Simulation summary

Q: What does PBEsol+DMFT give for a rhodium substitutional on iron in Fe2RbTe3 (C2221, No. 20) (1 of 8 replaced)?
A: The largest long-lived d-shell local moment in the paramagnetic state is 2.592 μB and the largest instantaneous d-shell magnetic moment is 2.807 μB.

Q: What does PBEsol+DMFT give for SnFeLaSrO6 (Pc, No. 7) (remark: not the ground state)?
A: The largest long-lived d-shell local moment in the paramagnetic state is 4.698 μB and the largest instantaneous d-shell magnetic moment is 4.726 μB.

Q: What does PBEsol+DMFT give for KSrNb2O6 (Cmmm)?
A: The largest long-lived d-shell local moment in the paramagnetic state is 0.112 μB and the largest instantaneous d-shell magnetic moment is 1.420 μB.

Task: estimate the PBEsol+DMFT result for the (10-10) surface of Fe (P6/mmm) (4.5 Å film).
Answer: largest long-lived d-shell local moment in the paramagnetic state 2.277 μB and largest instantaneous d-shell magnetic moment 2.618 μB

Q: What does PBEsol+DMFT give for a neutral O vacancy (4-fold site) in CsVS2O8 (P-3) (36-atom cell)?
A: The largest long-lived d-shell local moment in the paramagnetic state is 1.967 μB and the largest instantaneous d-shell magnetic moment is 2.149 μB.

Q: What does PBEsol+DMFT give for the (100) surface plane of Ti4CO5 (C2/m, No. 12) (t_film = 6.1 Å)?
A: The largest long-lived d-shell local moment in the paramagnetic state is 0.082 μB, the largest instantaneous d-shell magnetic moment is 1.377 μB and the mass enhancement factor is 1.175.

Q: What does PBEsol+DMFT give for a neutral aluminum antisite on the niobium site in Al3Cu3NbTa (P4mm, No. 99) (32-atom supercell)?
A: The largest long-lived d-shell local moment in the paramagnetic state is 0.241 μB and the largest instantaneous d-shell magnetic moment is 1.798 μB.

Task: estimate the PBEsol+DMFT result for a neutral iron antisite on the platinum site (next to 4 Fe, 4 Ni and 4 Pt) in Ni3Pt4Fe (P4mm, No. 99) (32-atom supercell).
Answer: largest long-lived d-shell local moment in the paramagnetic state 2.705 μB and largest instantaneous d-shell magnetic moment 2.890 μB

Q: What does PBEsol+DMFT give for a ruthenium substitutional on titanium in LT-PtTiGe (1 of 8 replaced)?
A: The largest long-lived d-shell local moment in the paramagnetic state is 0.966 μB and the largest instantaneous d-shell magnetic moment is 1.755 μB.

Task: estimate the PBEsol+DMFT result for NbZr3Se8 (R-3m, No. 166).
Answer: largest long-lived d-shell local moment in the paramagnetic state 0.280 μB, largest instantaneous d-shell magnetic moment 1.700 μB and mass enhancement factor 1.117

Task: estimate the PBEsol+DMFT result for a niobium substitutional on scandium in Pt2ScY (Fm-3m, No. 225) (1 of 8 replaced).
Answer: largest long-lived d-shell local moment in the paramagnetic state 0.179 μB and largest instantaneous d-shell magnetic moment 1.750 μB

Task: estimate the PBEsol+DMFT result for a neutral Al-on-Fe antisite in TbFe4Al8 (I4/mmm) (26-atom cell).
Answer: largest long-lived d-shell local moment in the paramagnetic state 0.922 μB and largest instantaneous d-shell magnetic moment 1.877 μB

Task: estimate the PBEsol+DMFT result for a (0001)-oriented film of Co4Fe (slab thickness ca. 8 Å, Miller indices {111} in the underlying cubic lattice, Pt substitution at the outermost Co positions).
Answer: largest long-lived d-shell local moment in the paramagnetic state 2.223 μB and largest instantaneous d-shell magnetic moment 2.593 μB

Task: estimate the PBEsol+DMFT result for CoPd2 (I4/mmm).
Answer: largest long-lived d-shell local moment in the paramagnetic state 1.862 μB and largest instantaneous d-shell magnetic moment 1.993 μB

Task: estimate the PBEsol+DMFT result for CuC4N6 (P42/mnm, No. 136).
Answer: largest long-lived d-shell local moment in the paramagnetic state 0.744 μB and largest instantaneous d-shell magnetic moment 0.895 μB

Q: What does PBEsol+DMFT give for an iron substitutional on manganese in InMnMoC (P-3m1, No. 164) (1 of 8 replaced)?
A: The largest long-lived d-shell local moment in the paramagnetic state is 2.095 μB and the largest instantaneous d-shell magnetic moment is 2.695 μB.